With HSE, we obtain for an interstitial H atom in Si-I (charge 0, spin 1/2, about D3d symmetry, nucleus: Si with 4 Si at 2.35 to 2.36 Å, 4.46 Å from the atom with the most spin, mean of 6 alike) (remark: this charge is never the stable one; probably depends on the cell's size; the isotropic part lacks core polarization) a smallest-magnitude principal value of the ²⁹Si hyperfine tensor of -7.87 MHz, an intermediate-magnitude principal value of the ²⁹Si hyperfine tensor of -7.99 MHz and a largest-magnitude principal component of A(²⁹Si) of -8.66 MHz.